DFT results

1. C18H24CuN6O10 in P-1: r2SCAN+rVV10 distance to the next valence band of its spin 0.43 eV, distance to the valence top of the other spin 0.47 eV